DFT results

Compound  Space group  Method  Result
V2Co2Au  P4/mbm, tetragonal  DFT-r2SCAN  average Bader charge of V 1.08 e; average Bader charge of Co -0.69 e; average Bader charge of Au -0.79 e
Nb4AuInC2  P-6m2  DFT-r2SCAN  width of the photon-energy range with hyperbolic dispersion 0.00 eV; ⟨ε2^inter⟩ (800–2500 nm) 38
Sc2ZrP2  P4/mbm  DFT-r2SCAN  ε2^inter(3 eV) 12; ε2^inter(5 eV) 9.5
Na9ScMo6O24  R-3  DFT-r2SCAN  r2SCAN band gap without spin-orbit coupling 4.61 eV